* ZnHfO3 in R-3, #148: SevenNet-0 (machine-learned potential) lowest Γ-point phonon frequency excluding acoustic modes (imaginary reported as negative) 98.73 cm^-1
* FeSi-type RuSi in P213, #198: PET-MAD-S 1.6 (machine-learned potential) (remark: without LO-TO splitting) maximum zone-center phonon frequency (no LO-TO splitting) 404 cm^-1
* LuMoO4Cl in P-1, #2: GGA-PBEsol total (electronic + ionic) dielectric constant 9
* Mg2HfTiO6 in R3, -1.5% uniaxial strain along [0001]: SevenNet-0 (machine-learned potential) atomic volume 11 Å^3/atom
* SnSTe in C2/m, #12: r2SCAN+rVV10 atomic volume 29 Å^3/atom
* Mn3Pb in P63/mmc, #194: GGA-PBEsol DOS within ~0.2 eV of EF 1.340 states/eV per atom, electron spin polarization in an energy window around EF 37.88 %, modulus of rigidity (Hill average) 58.34 GPa, Young's modulus E in the Hill approximation 152.7 GPa, C11 189.7 GPa, C12 88.28 GPa
* CoCuAl2 in Cmme, #67: GGA-PBEsol (remark: doubtful) e-ph coupling constant 0.109, conduction-electron mean free path at 300 K 68.07 nm
* NbCoSi in F-43m, #216: HSE06 atomic volume 14 Å^3/atom
* MgY2F8 in C2/m, #12, [010] axis strained by +3%, remaining dimensions unchanged: r2SCAN+D3(BJ)-ATM theoretical bandgap 8.1 eV
* In2AlGaS2TeSe in Pm, #6: LDA CBM effective mass 0.28 mₑ
* Sr3CaSn2O8 in Pm, #6: MACE-MPA-0 (machine-learned potential) bulk modulus B 104 GPa
* Ba3Pd3Zn3Ga2Si in Cm, #8: WC (remark: doubtful: it includes the strain energy of another functional's geometry) formation energy per atom -0.5 eV per atom
* Ag2CuAl in P4mm, #99: GGA-PBEsol ΘD (elastic) 282.6 K
* In3AlAsSb3 in P3m1, #156: GGA-PBEsol (remark: without LO-TO splitting) maximum zone-center phonon frequency (no LO-TO splitting) 307 cm^-1
* Na3Sr3Zn3BiAs2 in Imm2, #44: GGA-PBEsol speed of sound (shear waves, polycrystal) 1.957 km/s, ΘD (elastic) 219.8 K
* B4As3P in Cm, #8: HISS atomic volume 13 Å^3/atom
* Mg4Te3Se in Pm-3m: r²SCAN crystallographic density Dx 4.649 g cm⁻³, average nearest-neighbor distance ⟨dNN⟩ 2.922 Å, a-axis length 5.845 Å, average distance from Se to its 6 nearest neighbors 2.922 Å, average distance from Te to its 6 nearest neighbors 2.922 Å
* In3Ga2Al2P7 in R3m, #160: PET-OMat-S (machine-learned potential) (remark: without LO-TO splitting) maximum zone-center phonon frequency (no LO-TO splitting) 442 cm^-1
* MoRu in Pmmn: TM formation energy per atom 0.1 eV per atom
* KHI2 in I4/mcm, #140: r2SCAN+D4 atomic volume 34 Å^3/atom
* YScSe2 in R3m: r²SCAN a-axis length 3.877 Å, lattice parameter c 20.55 Å, crystallographic density Dx 5.433 g cm⁻³, average nearest-neighbor distance ⟨dNN⟩ 2.750 Å
* Hf2Mo2C3N in Pmmm: LDA DOS within ~0.2 eV of EF 0.459 states/eV per atom
* MgHgSi2As4 in I-4, #82: PET-OMat-S (machine-learned potential) modulus of rigidity (Hill average) 29.28 GPa, Young's modulus E in the Hill approximation 75.21 GPa, C11 89.58 GPa, C12 42.91 GPa, C13 46.48 GPa, C33 73.90 GPa
* Nb2W3Mo4 in P-3m1, #164, (0001) plane strained biaxially by -1%: r²SCAN atomic volume 16 Å^3/atom